First-principles data

TiHfZrNbO8 (Pmmm) by MACE-MPA-0 (machine-learned potential) (remark: doubtful: the cell and its end members may not have kept one structure) -> energy of mixing from TiHf2NbO8 and TiZr2NbO8 in the Pmmm structure 2.265 meV/atom